Calculated properties

When a Re substitutional on Se in beta-InSe in P63/mmc, hexagonal (25% Re substitution) is calculated with rVV10 (remark: doubtful), the total magnetization of the cell is 0.348 Bohr magnetons and the largest single-site spin moment (m_max) is 0.069 Bohr magnetons.
We ran PET-OMat-S (machine-learned potential) on the (10-10) surface of TaN in P-62m (12.0 Å film) and found that its surface formation energy is 2.1 J m-2.
When BCa2FN2(001) surface in Pnma, orthorhombic (9.9 Å thin film) is calculated with r²SCAN+D4, the IP is 4.5 eV.
We ran PBE0 on a neutral Ba vacancy in Ba2CuWO6 in I4/mmm (30-atom cell) (remark: doubtful: the moment doesn't fit the electron count, so bands are partly filled on this k-mesh) and found that its calculated largest spacing between adjacent energy levels near the Fermi level is 1.169 eV, its calculated HOMO-LUMO gap is 0.000 eV, its total magnetization of the cell is 2 Bohr magnetons and its largest single-site spin moment (m_max) is 0.736 Bohr magnetons.
When As2Ba5(001) surface in C2/c, monoclinic (8.6 Å thin film) is calculated with r2SCAN, the E_vac − EF is 2.4 eV.
When InAsS3Se in P1 is calculated with r²SCAN+D3(BJ), the calculated VBM–CBM gap is 2.0 eV.
We ran MACE-MPA-0 (machine-learned potential) on Ag5Pt2(001) surface in C2/m, monoclinic (12.4 Å thin film) and found that its surface formation energy is 1.0 J m-2.
We ran r2SCAN on a Fe substitutional on Ti in NiAs-type STi (substituted fraction x = 1/18) (remark: doubtful: the cells may be in different spin or electronic states, so their differences needn't come from the stated change) and found that its lattice parameter a is 3.312 Å, its lattice parameter c is 6.341 Å, its avg. dopant–NN distance (6 neighbors) is 2.471 Å and its relative change in volume per atom is 1.571 %.
When a Mn substitutional on Nb in A15 Nb3Rh (substituted fraction x = 1/24) is calculated with r2SCAN, the substitution energy E_sub is 0.4 eV.
When BiIn2LaO6 in Pmn21, orthorhombic is calculated with PBEsol, the E_f is -2.0 eV/atom.
We ran HSE06 on K2NaNbSe4(100) surface in I-42m, tetragonal (8.0 Å thin film) and found that its mean nearest-neighbor separation is 2.709 Å.
We ran PBEsol on Fe3N2(100) surface in Pnma, orthorhombic (8.5 Å thin film) (remark: doubtful) and found that its mean nearest-neighbor separation is 1.893 Å, its z_max − z_min of the slab's atomic positions is 7.772 Å and its minimum distance between any two atoms is 1.810 Å.
When Hg5Se3Te2 in Imm2, orthorhombic is calculated with r2SCAN, the lattice parameter a is 4.494 Å, the cell length b is 22.44 Å, the lattice parameter c is 6.312 Å, the D_calc is 7.801 g/cm³, the mean nearest-neighbor separation is 2.701 Å and the minimum distance between any two atoms is 2.665 Å.
When CNbV2 in Cmcm, orthorhombic is calculated with PBEsol, the density of states within about 0.4 eV of the Fermi energy is 0.530 states/eV per atom.
We ran AM05 on dreyerite (BiO4V) and found that its calculated largest spacing between adjacent energy levels near the Fermi level is 2.556 eV and its calculated HOMO-LUMO gap is 2.556 eV.
We ran r2SCAN on the (110) surface of CaScAu4 in P4/mmm (10.1 Å film) and found that its surface formation energy is 0.8 J m-2.
We ran PBEsol on the (100) surface of MnNi4Ge in C2/m (7.5 Å film) and found that its E_vac − EF is 4.6 eV.
We ran PBEsol+DMFT on the (10-10) surface of Mn3Ga in P63/mmc (13.2 Å film) (remark: not the ground state) and found that its highest long-lived on-site d-electron moment in the paramagnetic (PM) phase is 2.646 Bohr magnetons and its largest instantaneous d-electron local moment is 3.095 Bohr magnetons.
When Sn substituting for Sb in BaSrAg2Sb2 in P-3m1 (1 in 8) is calculated with mBEEF (remark: doubtful: it includes the strain energy of another functional's geometry), the substitution energy E_sub is 1.0 eV.
We ran r2SCAN on NbRu3Ta2(110) surface in P4/mmm, tetragonal (4.3 Å thin film) and found that its mean nearest-neighbor separation is 2.586 Å, its z_max − z_min of the slab's atomic positions is 2.178 Å and its minimum distance between any two atoms is 2.552 Å.
We ran r2SCAN on C14 TiZn2(10-10) surface (8.6 Å thin film) and found that its magnetization M is 0.5 μ_B/atom.
We ran PBEsol on Sn substituting for Bi in La3CoBi in I4/mcm (1 in 6) and found that its substitution energy E_sub is 0.2 eV.
When FeGaIrTi in F-43m, cubic is calculated with vdW-DF2, the calculated VBM–CBM gap is 0.0 eV.
We ran PBEsol on Be at a substitutional site (6-fold site) in alpha-B (substituted fraction x = 1/48) (remark: doubtful: the moment doesn't fit the electron count, so bands are partly filled on this k-mesh) and found that its total magnetization of the cell is 0.852 Bohr magnetons and its largest single-site spin moment (m_max) is 0.180 Bohr magnetons.
We ran HSE06 on SScSe(100) surface in P21, monoclinic (7.4 Å thin film) (remark: doubtful: it includes the strain energy of another functional's geometry) and found that its surface formation energy is 0.5 J m-2.
We ran PBEsol+SOC on a Li substitutional on Zn in Ni4UZn in F-43m, cubic (substituted fraction x = 1/4) and found that its density of states within about 0.4 eV of the Fermi energy is 1.263 states/eV per atom.
When Sn substituting for P (site 2 of 6) in WMo3P6As2 in Cm (1 in 18) is calculated with r²SCAN+SOC (remark: doubtful: it includes the strain energy of another functional's geometry), the substitution energy E_sub is 2.3 eV.
We ran vdW-DF2 on Hf substituting for In (site 2 of 2) in monoclinic InVO4 in C2/m (1 in 4) and found that its total magnetization of the cell is 1 Bohr magnetons and its largest single-site spin moment (m_max) is 0.376 Bohr magnetons.
When a Sb substitutional on P (site 2 of 4) in AlAs4In7P4 in Cm, monoclinic (substituted fraction x = 1/12) is calculated with MACE-MPA-0 (machine-learned potential), the substitution energy E_sub is 0.4 eV.
When P2YZr in R-3m, rhombohedral is calculated with PET-OMat-S (machine-learned potential), the lowest zone-centre optic mode frequency (negative when imaginary) is 136.5 cm^-1.
We ran r2SCAN on a neutral P-site vacancy in P3Ti4 in I-43d, cubic (calculated in a cell of 28 atoms) and found that its mean outward NN displacement Δr around the defect is 0.076 Å and its max. displacement of host atoms is 0.121 Å.
When a (110)-oriented film of BeGeN2 (≈7-Å-thick layer with the outermost Be substituted by Mg, indices in the ordered crystal's lattice basis) is calculated with rVV10, the IP is 4.6 eV.